{"formula": "cesium hexafluorobismuthate (CsBiF₆)", "sg": "R-3, no. 148", "xc": "PBEsol+D3(BJ)", "average electron effective mass [mₑ]": 1.15}
{"formula": "TiSiC2", "sg": "P3m1", "xc": "DFT (PBE)", "remark": "doubtful", "average electron effective mass [mₑ]": 0.26}